We ran HSE06 on r²SCAN geometries on an In atom (bonded to 6 O; 3.66 Å from the defect) at an O vacancy (charge 0; the missing O was bonded to 2 Ga and 1 Zn; nearest metals Ga at 2.3 Å, Zn at 2.7 Å, Ga at 3.1 Å, Ga at 3.2 Å and Zn at 3.5 Å) in amorphous InGaZnO4 (remark: such values missed their lab check, which had only other elements; a learned potential made the glass; includes a lasting rearrangement of the glass) and found that its QCC C_Q for In-115 is 180 MHz.